{"formula": "zirconium-doped wurtzite ZnO (2.08% of the cation sites) with 2.08% compensating cation vacancies", "case": "0 GPa, Zn46ZrO48 quasirandom supercell, single configuration, one polar domain", "xc": "DFT (LDA)", "remark": "not checked against measurements", "stiffness coefficient C11 [GPa]": 207, "stiffness coefficient C12 [GPa]": 130, "stiffness coefficient C13 [GPa]": 113, "stiffness coefficient C33 [GPa]": 214, "stiffness coefficient C44 [GPa]": 37}
{"formula": "freestanding ZrO2 membrane with (-111) faces and 6 cation layers, derived from the monoclinic P21/c polymorph", "case": "2×1 cell, bare, 2 La on Zr sites and 1 O vacancy per 89 Å² cell, dopants in the outermost cation layer", "xc": "one-shot HSE06 on r2SCAN+rVV10 orbitals and geometries", "remark": "the same calculation in r2SCAN+rVV10 missed its lab check", "relative energy of La at this site vs. the film center (negative if more stable here) [eV per La]": -1.696}
{"formula": "the reaction H2* + Cl* → HCl* + H* on Al-terminated Al3Ti(110) precovered with 11.4 Cl per nm²", "case": "1.4 nm² cell", "xc": "harmonic transition-state theory on rev-vdW-DF2", "remark": "this method missed its lab check on clean surfaces' barriers; the surface itself rearranges; an adsorbed state may be short-lived; the layer rearranges into a lower form than its reference; the layer has a lower arrangement that the search missed; the barrier may be far too high, as the path may not begin at the reactant's lowest pose; the layer rearranges into a higher form than its reference, and a lower one may exist; may include a further rebuilding of the surface; a lower path, on which other bonds change too, may exist; a lower path may have been missed", "log10 of the forward rate constant in site⁻¹ s⁻¹ at 200 °C and unit coverages": -17.5, "log10 of the forward rate constant in site⁻¹ s⁻¹ at 300 °C and unit coverages": -12.8, "log10 of the forward rate constant in site⁻¹ s⁻¹ at 400 °C and unit coverages": -9.6}
{"formula": "the reaction AlH2(dmap)* → AlH(dmap)* + H* on Al-terminated Ni2Al3(10-11)", "case": "dmap: 1-dimethylamino-2-propoxide", "xc": "harmonic transition-state theory on optB88-vdW//rev-vdW-DF2", "remark": "the same calculation in rev-vdW-DF2 missed its lab check on barriers", "log₁₀ of the forward rate constant k_f (s⁻¹) at 200 °C": 8.2, "log₁₀ of the forward rate constant k_f (s⁻¹) at 300 °C": 9.1, "log₁₀ of the forward rate constant k_f (s⁻¹) at 400 °C": 9.8, "log10(k_rev/s⁻¹) at 300 °C, per site at unit coverages": 8.6, "log10 of the reactive sticking coefficient at 300 °C": 0.0}
{"formula": "Ga-Zn-O in the amorphous phase (Ga:Zn at. ratio 2:1)", "case": "O atom (bonded to 2 Ga and 1 Zn; 2.77 Å from the defect) at an O vacancy holding two H (charge +2; as one H on metal and a hydroxyl; the missing O was bonded to 2 Ga and 2 Zn; nearest metals Ga at 1.9 Å, Zn at 1.9 Å, Ga at 2.4 Å, Zn at 2.5 Å and Zn at 3.3 Å)", "xc": "DFT (r2SCAN)", "remark": "not checked against measurements; a learned potential made the glass; without the cell's charged background, about 0.2 eV higher per unit of positive charge; with the core hole its sign may differ", "initial-state oxygen 1s core-electron binding energy minus its mean value in the film without defects [eV]": -0.05, "initial-state chemical shift of the O 1s XPS binding energy from the same atom's defect-free value [eV]": -0.04}
{"formula": "wurtzite AlN(0001) sandwiched between short-circuited Ru(0001) electrodes", "case": "8 cation planes thick, hcp Ru strained to fit the film, abrupt single-domain model, with 1/3 N removed for each outermost cation at its top interface, polarized toward the top interface", "xc": "PBEsol on r2SCAN+rVV10 geometries", "remark": "the same calculation in HSE06 missed its lab check; a band edge may be pinned at the Fermi level", "electron barrier height for polarization directed away from the interface [eV]": 2.43, "electron barrier height for polarization directed toward the interface [eV]": 0.18, "hole barrier height for polarization directed away from the interface [eV]": 1.71, "hole barrier Φ_h at the interface with positive bound polarization charge [eV]": 3.96}
{"formula": "AlN", "sg": "#186", "case": "H replacing N at a screw-type threading dislocation with a c-type Burgers vector, b = [0001], line direction [0001], lowest-energy core found, one defect every 10.0 Å along the line", "xc": "DFT (r2SCAN)", "remark": "this method missed its lab check in Si", "defect–dislocation binding energy at E_F = E_V + 1.18 eV, positive for attraction [eV]": 3.65, "defect–dislocation binding energy at E_F = E_V + 3.33 eV, positive for attraction [eV]": 5.31}
{"formula": "W(110)/a-SiO2/W(110) stack with 1.8 extra O atoms per nm²", "case": "O atom (bonded to 1 Si at 1.64 Å and 2 W at 2.05 to 2.24 Å; 2.1 Å from the defect's centre; 1.3 Å outside the electrode's outer plane) at a W vacancy (in the electrode's outer plane) in a stack", "xc": "r2SCAN ΔSCF", "remark": "atoms' shifts narrowly missed their lab check; one small model of the interface; the stack has a lower, rebuilt form; the oxide's binding energies are probably too high", "O 1s XPS peak position in binding energy (E_F = 0, calibrated to one measured peak) [eV]": 531.61}
{"formula": "fluorine-passivated β-Ga2O3(010) with 11.6 fluorine atoms per nm²", "case": "ligand transfer F* + AlCl(CH3)2 → Cl* + AlF(CH3)2, which hands Cl to a top Ga atom (originally bonded to 3 F and 2 O; already with 2 Cl in place of as many F), simulation cell with a 1.37 nm² cross-section parallel to the surface", "xc": "RPBE//r2SCAN+rVV10", "remark": "not checked against measurements; the surface is metastable, as it has a lower form", "most strongly bound state energy found, relative to the isolated reactants [eV]": -1.09}
{"formula": "phosphorus-doped oxide (PSG) with 1 P per 8 Si (Si32P4O74 cell)", "case": "reaction Si-O + CH3OH → Si-OCH3 + H-O of one molecule with one Si-O bond, local geometry of one site picked for low-energy transition and final states: 1.63 Å bond from the attacked Si (4 O ligands) to the leaving O (bound to 2 Si, 126° apart)", "xc": "PBE0-D3(BJ) on r2SCAN+rVV10 geometries", "remark": "the same calculation in r2SCAN+rVV10 missed its lab check on reaction energies; the glass is a bond-switching model", "product-state energy with the free molecule plus empty glass as the zero of energy (negative = more stable) [eV]": -0.62}
{"formula": "Ga-Zn-O in the amorphous phase (Ga:Zn at. ratio 1:5)", "case": "Zn atom (bonded to 4 O; to 5 O without the defect; 2.64 Å from the defect) at interstitial H (charge -1; as H on metal; nearest metals Zn at 1.8 Å, Zn at 1.8 Å, Zn at 2.6 Å, Zn at 2.8 Å and Zn at 2.8 Å)", "xc": "DFT (r2SCAN)", "remark": "not checked against measurements; a learned potential made the glass; usually not the lowest form at this charge; without the cell's charged background, about 0.2 eV higher per unit of positive charge; with the core hole its sign may differ", "initial-state zinc 1s core-electron binding energy minus its mean value in the film without defects [eV]": -0.02, "initial-state chemical shift of the Zn 1s XPS binding energy from the same atom's defect-free value [eV]": 0.11}
{"formula": "wurtzite GaN", "case": "substitutional manganese impurity at the gallium site neighboring lithium at an interstitial site (Mn_Ga–Li_i), charge 0, spin 5/2, about Cs symmetry, nucleus: Ga with 4 N at 1.90 to 1.96 Å, 3.09 Å from the atom with the most spin, mean of 2 alike", "xc": "hybrid DFT (HSE06)", "remark": "the isotropic part lacks core polarization", "isotropic hyperfine parameter a(⁶⁹Ga) [MHz]": 10.3, "⁶⁹Ga anisotropic hyperfine parameter b (A∥ = a + 2b) [MHz]": 0.73}
{"formula": "Al8SbAs7", "sg": "F-43m", "case": "Ru on Al's site, an ordered alloy, on the 16e site with 3 As + 1 Sb neighbours at a mean 2.49 Å", "xc": "DD-RSH-CAM", "most positive thermodynamically stable charge state [e]": 1, "minimum stable charge state [e]": -1}
{"formula": "stepped Mo(321) carrying a layer of F atoms", "case": "F coverage of 10.8 atoms/nm²", "xc": "BEEF-vdW on rescaled rev-vdW-DF2 geometries", "remark": "the same calculation in rev-vdW-DF2 missed its lab check on pure metals", "reaction energy per F atom for HF(g) → F* + ½ H2(g), negative if exothermic [eV]": -1.53}
{"formula": "amorphous In-Zn oxide (In:Zn = 5:1)", "case": "O atom (bonded to 4 In; 2.96 Å from the defect) at an O vacancy (charge 0; the missing O was bonded to 3 In and 1 Zn; nearest metals In at 2.0 Å, In at 2.2 Å, In at 2.5 Å, Zn at 3.3 Å and In at 3.5 Å)", "xc": "HSE06 on r2SCAN geometries", "remark": "such values missed their lab check; a learned potential made the glass; it may ionize in a larger cell", "¹⁷O quadrupole coupling constant (C_Q) [MHz]": -2.46}
{"formula": "Pd(100) with one top-layer Pd atom replaced by Sc", "xc": "BEEF-vdW on rescaled rev-vdW-DF2 geometries", "remark": "the same calculation in rev-vdW-DF2 missed its lab check on pure metals", "E_sub (Sc replacing Pd, solid Sc and Pd as references) [eV]": -3.25, "segregation energy E_seg with respect to the same type of site at a depth of 3.9 Å (negative if this site is favoured) [eV]": 0.47}
{"formula": "near-interface C_O plus H in an a-Al2O3/a-InGaZn4O7 stack", "case": "depth in a-InGaZn4O7 = 6.6 Å, relative to interface 1", "xc": "HISS", "remark": "one site in one model; includes a wider rearrangement of the stack; an unsure charge correction; not checked against measurements", "detachment energy of hydrogen as a free atom, with the charge state staying at +4 [eV]": 1.77}
{"formula": "alpha-cristobalite SiO2 (101) surface, single silanol coverage 4.9 /nm²", "case": "reaction O-Sb(NMe2)2* + H2S → O-Sb(NMe2)(SH)* + HNMe2 (co-reactant's ligand exchange; following O-H* + Sb(NMe2)3 → O-Sb(NMe2)2* + HNMe2; the grafted Sb is bonded to one O of the surface), cell cross-section 1.63 nm² parallel to the surface", "xc": "transition-state theory on HSE06-D3(BJ)//r2SCAN+rVV10", "remark": "r2SCAN+rVV10 missed its lab check on barriers", "log10 k (s⁻¹) for barrier crossing from the adsorbed state, 300 °C": 8.6, "log10 k (s⁻¹) for barrier crossing from the adsorbed state, 400 °C": 9.1}
{"formula": "fluorine substituting for oxygen in amorphous indium zinc oxide with In:Zn = 1:1", "case": "O site with initial bond lengths O–Zn = 1.93, 1.95, 2.18 Å and O–In = 2.05 Å", "xc": "HSE06 (relaxed in HSE06)", "remark": "a learned potential made the glass; not checked against measurements; one site in one model", "Fermi level, counted upwards from the conduction band minimum, at which the ion takes two electrons and parts into a neutral O vacancy and a distant ion (charge +1) [eV]": 0.45}
{"formula": "2H-WSe2", "sg": "#194", "case": "selenium vacancy neighboring hydrogen at an interstitial site (V_Se–H_i), 2H polytype, at the measured lattice, charge 0, Cs symmetry, local vibrational mode: the 2nd highest of 3, an asymmetric W-H-W stretch", "xc": "RPBE", "harm. freq. [cm-1]": 1164}
{"formula": "[Mg(C2H4NO2)(OH)(H2O)3] in aqueous solution", "case": "octahedral, singlet, ligand bound by 1 amine N and 1 carboxyl O; ligand, in any protonation state: glycinate", "xc": "B3LYP-D4/C-PCM with no outer waters", "Mg–O coordination distance for the bound carboxyl group [Å]": 2.051, "Mg–N_amine bond distance [Å]": 2.199, "Mg–OH distance [Å]": 1.987, "shortest magnesium–water bond length [Å]": 2.122, "largest Mg–O_w bond distance [Å]": 2.223}
{"formula": "the gas-phase oxidative addition RuCl2(CO)2 + HI → RuHCl2I(CO)2", "xc": "PW6B95-D3(BJ)//ωB97X-D3(BJ)", "remark": "the same calculation in ωB97M-V missed its lab check on activation energies; one step's saddle wasn't found in DFT", "enthalpy change at 298 K from the separated reactants to the singlet activated complex of step 1 of 2 [kJ mol⁻¹]": 55.9}
{"formula": "WO3", "sg": "#14", "case": "arsenic at an interstitial site (As_i)", "xc": "DFT (r2SCAN)", "net atomic charge of As from Bader analysis, defect charge state +5 [e]": 2.81}
{"formula": "In-Ga-O in the amorphous phase (In:Ga at. ratio 1:1)", "case": "O atom (bonded to 2 In and 1 Ga at 1.83 to 2.16 Å), pristine, quenched model 8", "xc": "r2SCAN with semicore states", "remark": "such values missed their lab check; a learned potential made the glass", "¹⁷O quadrupole coupling constant (C_Q) [MHz]": 4.50}